Computed values

When an O atom (bonded to 2 In, 1 Ga and 1 Zn; 3.95 Å from the defect) at interstitial H (charge -1; as a hydroxyl; nearest metals Ga at 2.6 Å, Zn at 2.6 Å, Zn at 2.8 Å, In at 2.9 Å and In at 3.1 Å) in glassy InGaZnO4 is calculated with LAK on r2SCAN geometries (remark: such values missed their lab check; a learned potential made the glass; metals trap two of the electrons, and in HSE06 such forms are almost never as stable as charge +1), the electric quadrupole coupling constant C_Q of the O-17 nucleus is 4.11 MHz.